Calculated properties

[r2SCAN+rVV10] KSbSe2 (P-1, #2): me* = 0.55 mₑ
[r2SCAN] ReRbO3S (P2_1/c, #14): me* = 5.80 mₑ
[r2SCAN+rVV10] RbCuMgS2 (Cmme): me* = 0.45 mₑ
[r2SCAN] CuBa2LiP2 (P-6m2, #187): me* = 0.59 mₑ